DFT results

Calculations on the (101) surface of SrAg2GeF8 [P2/m] (ending in F over F, from the bulk band edges) with r2SCAN yield an ionisation energy of 6.42 eV. Calculations on RbS2Y(0001) surface [R-3m, rhombohedral] (half a layer of Rb termination above S, from the bulk band edges) with HSE06 yield an ionisation energy of 2.23 eV.